Calculated properties

According to PBEsol, Ge5SiN8 (space group R-3m) (-3.6% uniaxial strain along [1-100]) has an electron effective mass m* of 0.36 m0. At the r2SCAN+D3(BJ) level, ordered ZnSn₀.₅Si₀.₅O₃ (space group R3, #146) shows an electron effective mass m* of 0.29 m0. According to r2SCAN, Ba2ZrTiO6 (space group P4/mmm) (+2% biaxial strain in the (110) plane) has an electron effective mass m* of 0.72 m0. According to PBE, Y2Sc4GaN7 (space group R3m) (remark: doubtful: the gap is so narrow that the bands may be inverted) has an electron effective mass m* of 0.27 m0.